DFT results

| Formula | Space group | System | Functional | Remark | Result |
|---|---|---|---|---|---|
| tetragonal Pt₅TlP | P4/mmm, No. 123 | r²SCAN geometry | r2SCAN + Boltzmann transport with a constant relaxation time | this method missed its lab check on Hall coefficients for a constant mean free path; a component's sign depends on the scattering that is assumed | ordinary R_H at 295 K (H ∥ a, low-field limit, negative if electron-like) 5.96 ×10⁻¹⁰ m³/C; normal Hall coefficient at 295 K in a weak magnetic field parallel to c (negative for n-type conduction) 9.88 ×10⁻¹⁰ m³/C; direction-averaged ordinary low-field Hall coefficient R_H at 295 K (negative for electrons) 7.26 ×10⁻¹⁰ m³/C |
| monoclinic HfO2 | P21/c | Al on Hf's site next to N on O's site, in its lowest form at each charge | DD-r2SCAN | the pair may not be bound; not checked against measurements | relaxation volume at charge -2, Fermi level at the top of the valence band 1.4 Å^3; relaxation volume for q = -2, E_F at the CBM -1.1 Å^3; formation energy shift per percent of tensile biaxial (001) strain, q = -2, at E_F = E_V 74 meV/%; first derivative of the defect formation energy with respect to tensile strain, [100] uniaxial stress, q = -2, Fermi level pinned at the top of the valence band -97 meV/% |
| amorphous HfF₄ model | - | reaction Hf* + F* + SiI4(g) → HfI* + SiFI3(g) at a top Hf atom (originally bonded to 6 F), surface unit cell of 1.39 nm² | rev-vdW-DF2//r2SCAN+rVV10 | not checked against measurements; one site of one small amorphous model | ΔE_rxn for the ligand-uptake step -0.13 eV |
| clean Ge(001)-2×1 | - | reaction BH3(g) → BH2* + H* (dissociative adsorption) at the two atoms of one dimer (bare Ge and bare Ge), 2.56 nm² cell | r2SCAN+rVV10 | not checked against measurements | E_ads before reaction (negative = bound) -1.48 eV |
| CH₃C(a) → CH₂C(a) + H(a) on TiN(100)-N/Ti | - | - | rev-vdW-DF2 | not checked against measurements | energy change of the surface reaction, each species adsorbed on its own 0.55 eV |
| amorphous InGaZnO₄ generated with a cooling rate of 3 K/ps | - | In atom (neighbours O at 2.03, 2.13, 2.16, 2.22 and 2.29 Å; nearest metal Zn at 3.07 Å; 2.91 Å from the defect) at interstitial H (charge +1; as a hydroxyl; nearest metals Zn at 2.4 Å, Zn at 2.4 Å, In at 2.6 Å, Zn at 2.7 Å and In at 2.9 Å) | r²SCAN | such values missed their lab check, which had only other elements; a learned potential made the glass | ¹¹⁵In nuclear quadrupole coupling constant (C_Q) -263 MHz; EFG asymmetry parameter η 0.62 |
| hexagonal GaN | - | molybdenum on the gallium site, μ_tot(q = +2) = 1 μB, μ_tot(q = +1) = 2 μB | HISS | - | configuration-coordinate difference ΔQ between the q = +2 and q = +1 equilibrium geometries 1.19 amu^½ Å; largest shift in atomic position between the relaxed +2 and +1 charge states 0.09 angstrom |
| Si(001)-(2×1):Cl | - | reaction BH3(g) + Cl* → BH2* + HCl(g) (exchange with a surface group; the two bonds swap partners) at a surface Si atom, 2.36 nm² surface cell | HSE06-D3(BJ)//r2SCAN+rVV10 with a CCSD(T) cluster correction | not checked against measurements | activation energy E_a measured from the adsorbed state 2.13 eV; E_TS relative to the separated reactants 1.97 eV; reverse barrier from the adsorbed products 1.56 eV; maximum rise in energy from any state to a later one on the full reaction and desorption profile 2.13 eV |
| Σ3 (110) twist grain boundary in fluorite CoSi2 | - | - | RPBE | not checked against measurements; may include another fault beside the boundary; a lower structure may exist | grain boundary formation energy 0.577 J/m^2 |
| tetragonal Pt₃Al | P4/mbm, No. 127 | r²SCAN geometry | HSE06 + Boltzmann transport with a constant mean free path | not checked against measurements | [ρ(B) − ρ(0)]/ρ(0) (orbital, B ⊥ J, mean of three axes, Bλ = 100 T nm) 2.8 %; [ρ(B) − ρ(0)]/ρ(0) (orbital, B ⊥ J, mean of three axes, Bλ = 1000 T nm) 56 %; longitudinal Lorentz-force magnetoresistance Δρ/ρ_0 (three-axis mean, B × mean free path = 100 T nm) 1.5 %; longitudinal Lorentz-force magnetoresistance Δρ/ρ_0 (three-axis mean, B × mean free path = 1000 T nm) 24 % |
| asymmetric 87° grain boundary (1 -1 4)/(-1 1 -1) in L10 TiAl | - | - | r²SCAN | not checked against measurements; sensitive to the k-points; its electronic or magnetic state is unsure | GBE 1.29 J/m^2 |
| In-Zn-O in the amorphous phase (In:Zn at. ratio 2:1) | - | In atom (with a share of the trapped electrons; neighbours O at 2.03, 2.18, 2.18 and 2.39 Å; nearest metal In at 2.83 Å; 1.65 Å from the defect) at an O vacancy (charge 0; the missing O was bonded to 3 In; nearest metals In at 1.6 Å, In at 2.0 Å, In at 2.3 Å, In at 3.6 Å and In at 3.6 Å) | HSE06 on r2SCAN geometries | such values missed their lab check, which had only other elements; a learned potential made the glass; it may ionize in a larger cell | ¹¹⁵In nuclear quadrupole coupling constant (C_Q) -256 MHz; EFG asymmetry parameter η 0.51 |
| Mo(CO)₂⁻ + C₆H₆⁺ ion-pair channel of gas-phase Mo(C₆H₆)(CO)₂ under electron impact | - | - | ωB97M-V//ωB97X-D3(BJ) | not checked against measurements | reaction threshold energy from thermochemistry at 0 K 10.95 eV |
| [Fe(C₂H₈N₂)(OH)(H₂O)₃]²⁺ dissolved in water | - | octahedral, sextet, ligand bound by 2 amine N; ligand, in any protonation state: ethylenediamine | ωB97M-V/SMD//B3LYP-D4 with no outer waters | - | highest occupied orbital eigenvalue ε_H -10.542 eV; LUMO eigenvalue (state may have diffuse character) -1.100 eV; continuum solvation free energy ΔG_solv -887.9 kJ/mol; dipole moment (origin at the center of mass) 7.24 D |
| OH⁻ attack on a Ga(OH)₂(H₂O)-PH₂ cluster representing GaP with Ga–P bond rupture in aqueous medium | - | 3 additional explicit water molecules, 1 M etchant, hydrolysis | LC-ωPBE-D3(BJ)/SMD//B3LYP-D4 | this method missed its lab check; the change with temperature is unreliable; the metal has fewer neighbors than in many solids, so may react far more easily than its film; the metal may hold too few waters; ωB97M-V's barriers on metals are below measured ones | per-bond log10 TST rate (rate in s⁻¹) for 1 M etchant at T = 80 °C -1.0 |
| bare Ru(0001) | - | H2 adsorbed on a full inhibitor layer of butanal (bound by butanal → C4H7O* + ½ H2; 3.8 per nm²), 1.57 nm² cell, gas at 10 Pa | transition-state theory on optB88-vdW//r2SCAN+rVV10 | r2SCAN+rVV10 missed its lab check on layers' densities and losses; includes a rearrangement of the surface; the adsorbed molecule has a nearly broken bond | log10 of the fractional coverage of physisorbed or chemisorbed intact molecules in equilibrium with the gas at 250 °C, not counting reactions -9.8 |